Crystal  System  Method  Remark  Mean initial-state O 1s core-level shift (CLS) in binding energy vs. the same atoms without the defect [eV]
amorphous InGaZnO_x (In/Ga/Zn molar ratio 1/3/6)  14 O atoms (those within 4 Å of the defect) at an O vacancy holding one H (charge +1; as H on metal; the missing O was bonded to 1 Ga and 2 Zn; nearest metals Zn at 1.8 Å, Ga at 1.8 Å, Ga at 2.8 Å, Zn at 2.9 Å and Zn at 3.4 Å)  DFT-r2SCAN  not checked against measurements; a learned potential made the glass; without the cell's charged background, about 0.2 eV higher per unit of positive charge  0.08
amorphous InGaZnO_x (In/Ga/Zn molar ratio 3/1/1)  11 O atoms (those within 4 Å of the defect) at an O vacancy (charge +2; the missing O was bonded to 3 In and 1 Zn; nearest metals In at 2.5 Å, In at 2.6 Å, Zn at 2.7 Å, In at 2.9 Å and In at 3.4 Å)  DFT-r2SCAN  not checked against measurements; a learned potential made the glass; without the cell's charged background, about 0.2 eV higher per unit of positive charge  0.35
amorphous Ga-Zn oxide (Ga:Zn = 5:1)  12 O atoms (those within 4 Å of the defect) at an O vacancy holding one H (charge +1; as H on metal; the missing O was bonded to 3 Ga; nearest metals Ga at 1.7 Å, Ga at 2.3 Å, Ga at 2.5 Å, Ga at 2.9 Å and Ga at 3.3 Å)  DFT-r2SCAN  not checked against measurements; a learned potential made the glass; without the cell's charged background, about 0.2 eV higher per unit of positive charge  0.10